DFT results

formula & symmetry & method & result & observed \\
\hline
tetragonal Rb2KMnF6 & No. 87 & HSE06 & calculated smallest direct band-gap energy E_g,dir 3.72 eV & - \\
monoclinic Rh4PdPt3 & No. 12 & r²SCAN & average Bader volume of Rh 13.7 Å^3; average Bader volume of Pd 13.8 Å^3; average Bader volume of Pt 15.7 Å^3 & - \\
RbTl3Ce2S6 & C2/m & r²SCAN+rVV10 & valence-band separation E_v1 − E_v2 0.59 eV & - \\
BaPtIn3 & I4mm & r²SCAN & atomic volume 27 A^3/atom & - \\
Co4Ni7Pt & P-1 & r²SCAN & average Bader volume of Co 10.5 Å^3; average Bader volume of Ni 10.6 Å^3; average Bader volume of Pt 16.3 Å^3 & - \\
tetragonal La9Y2Sc & No. 123 & r²SCAN & shortest La–La bond length 3.68 Å; NN La–Sc separation 3.68 Å; NN La–Y separation 3.73 Å & - \\
triclinic Na[B(OH)3][B3O3F2(OH)2] & No. 2 & r²SCAN & F 2p PDOS per atom integrated over occupied states 5.6; centroid of the occupied F 2p PDOS (E_VBM = 0) -3.02 eV & - \\
tetragonal GdCoGa5 & No. 123 & r²SCAN & Gd 5d PDOS per atom integrated over occupied states 2.7; occupied Gd 5d band centre relative to E_F -2.97 eV; Gd 4f PDOS per atom integrated over occupied states 7.0; occupied Gd 4f band centre relative to E_F -4.95 eV; Co 3d PDOS per atom integrated over occupied states 8.0; occupied Co 3d band centre relative to E_F -1.79 eV & - \\
tetragonal Cs3RbF4 & No. 139 & HSE06 & calculated E_gap 7.2 eV & - \\
LiZn4As3 & R-3m & r²SCAN & NN Zn–As separation 2.43 Å; NN Li–As separation 2.90 Å & - \\
trigonal YAcAu2Si2 & No. 164 & r²SCAN & density of states at the Fermi level with spin-orbit coupling 0.32 per eV per atom & - \\
rhombohedral KNaAl2Br8 & No. 148 & r²SCAN+rVV10 & NN Al–Br separation 2.30 Å; NN Na–Br separation 2.96 Å; NN K–Br separation 3.71 Å & - \\
rhombohedral Mn4Co8Al3Ge & No. 166 & r²SCAN & avg. Bader charge (Mn) 0.47 e; avg. Bader charge (Co) -0.96 e; avg. Bader charge (Al) 1.94 e; avg. Bader charge (Ge) -0.07 e & - \\
Hf15Zr & P-6m2 & r²SCAN & average Bader volume of Hf 22.6 Å^3; average Bader volume of Zr 19.6 Å^3 & - \\
rhombohedral In2Se3 & No. 148 & r²SCAN+rVV10 shifted to the HSE06 gap & ordinary-ray index of refraction at a wavelength of 589 nm 3.59; c-axis refractive index at 589 nm 3.63 & - \\
trigonal NaLaCdCl6 & No. 163 & HSE06 & calculated smallest direct band-gap energy E_g,dir 5.72 eV; calculated band gap including spin-orbit coupling 5.69 eV & - \\
trigonal Te & No. 152 & r²SCAN+rVV10 & electron effective mass m* 0.09 m0 & electron mass 0.08 m_e \\
hexagonal CrNi7 & No. 187 & r²SCAN & reflectivity for light of wavelength 450 nm 57 %; reflectivity for light of wavelength 550 nm 65 %; reflectivity for light of wavelength 633 nm 68 %; reflectivity for light of wavelength 650 nm 69 % & - \\
monoclinic SrCaRu2Si4 & No. 6 & r²SCAN & density of states at the Fermi level 0.38 per eV per atom & - \\
orthorhombic Ba2Ir3As4 & No. 69 & r²SCAN & ε_1 at 633 nm 17; absorptive part ε_2 of the complex permittivity for 633 nm light 11 & - \\
monoclinic KEuP4O12 & No. 14 & r²SCAN & Pugh's ratio B/G 1.77; v_l 5.40 km/s; S-wave velocity V_S 3.06 km/s; mean sound velocity v_m 3.41 km/s; Θ_D 425 K; minimum lattice thermal conductivity κ_min 1.1 W m-1 K-1 & - \\
tetragonal Fr2SnBrCl5 & No. 107 & r²SCAN+rVV10 & atomic volume 32 A^3/atom & - \\
hexagonal Hf2VB6 & No. 191 & r²SCAN & Hf 5d partial density of states at the Fermi level per eV per Hf atom 0.28; V 3d partial density of states at the Fermi level per eV per V atom 0.95; B 2p partial density of states at the Fermi level per eV per B atom 0.062 & - \\
monoclinic SnGeOF2 & No. 12 & r²SCAN+rVV10 & electron density-of-states effective mass 2.5 m0; conduction-band effective DOS at 300 K 1e+20 cm^-3; energy distance from the lowest conduction band to the next 0.25 eV; hole effective mass m_h* 1.5 m0; hole density-of-states effective mass 3.1 m0; N_v at 300 K 1.4e+20 cm^-3 & - \\
triclinic Mn3Sb5O9I3 & No. 2 & r²SCAN+U+rVV10 & average Bader volume of Mn 11.6 Å^3; average Bader volume of Sb 21.5 Å^3; average Bader volume of O 13.8 Å^3; average Bader volume of I 46.0 Å^3 & - \\
BaCu2AlSe4 & I222 & r²SCAN+rVV10 & Ba 5d partial density of states at the Fermi level per eV per Ba atom 0.036; Cu 3d partial density of states at the Fermi level per eV per Cu atom 0.68; Al 3p partial density of states at the Fermi level per eV per Al atom 0.045; Se 4p partial density of states at the Fermi level per eV per Se atom 0.50 & - \\
monoclinic K2CuF8 & No. 12 & r²SCAN & calculated smallest direct band-gap energy E_g,dir 0.58 eV & - \\
orthorhombic BaSr2Al2 & No. 36 & r²SCAN+rVV10 & shear modulus μ 10.3 GPa; elastic modulus 26.2 GPa; Poisson's ratio 0.28; density 3.03 g/cm³; bulk modulus of elasticity 18.9 GPa; elastic anisotropy index Aᵁ 1.0 & - \\
monoclinic La2MgTiO6 & No. 12 & r²SCAN & valence-band separation E_v1 − E_v2 0.01 eV & - \\
hexagonal Mg3CuAl3Si2 & No. 189 & r²SCAN & interband ε_2 at 0.5 eV 24; interband ε_2 at 0.75 eV 17; interband ε_2 at 1 eV 12; interband ε_2 at 1.25 eV 42; interband ε_2 at 1.5 eV 39; interband ε_2 at 2 eV 39 & - \\
orthorhombic KEuPO4 & No. 62 & r²SCAN shifted to the HSE06 gap & static index of refraction (electronic only) 1.69; ε_inf 2.85; RI at 589 nm 1.71; birefringence in the long-wavelength limit 0.015; birefringence at a wavelength of 589 nm 0.016; Abbe number 42 & - \\
AgFe2Cl8 & C2/m & r²SCAN+U+rVV10 & electron density-of-states effective mass 8.6 m0; conduction-band effective DOS at 300 K 6.3e+20 cm^-3; ΔE to next CB (same spin) 1.76 eV; hole effective mass m_h* 8.0 m0; hole density-of-states effective mass 7.7 m0; N_v at 300 K 5.4e+20 cm^-3 & - \\